Simulation summary

PBE+D3(BJ) gives trigonal Al₄TeSe₂S in P3m1 a conduction-band effective mass of 0.68 m₀. HSE06@PBE gives a 2D form of platinum diselenide (+2% in-plane uniaxial strain perpendicular to the shortest lattice vector) a conduction band minimum below the vacuum level of 4.22 eV. r²SCAN gives monoclinic InGa₃N₂As₂ in Pm an electronic density of states near the Fermi level (within about 0.2 eV) of 0.094 states/eV per atom. SevenNet-l3i5 (machine-learned potential) predicts that monoclinic Ga₃PAs₂ in Cm (-2.4% uniaxial strain parallel to [001]) has a strain energy of 3.068 meV/atom and a uniaxial stress (tension positive) of -1.771 GPa.